We ran PBEsol+D3(BJ) on In$_{3}$Ga$_{3}$PAs$_{5}$ (P1) (remark: doubtful: it includes the strain energy of another functional's geometry) and found that its formation energy from the elements is -0.18 eV/atom.